At the r2SCAN meta-GGA level, O₁₂Sc₄TiZr₂ (R3̄) (remark: doubtful: it includes the strain energy of another functional's geometry) shows a mixing enthalpy with respect to R3̄ Sc₄Ti₃O₁₂ and R3̄ Sc₄Zr₃O₁₂ of 22.12 meV per atom.